Computed values

crystal	case	theory	remark	⁷¹Ga quadrupolar coupling constant C_Q [MHz]
am-InGaZnO4	Ga atom (bonded to 4 O at 1.84 to 1.87 Å), defect-free, quenched sample 1	r2SCAN with semicore states	such values missed their lab check; a learned potential made the glass	-9.0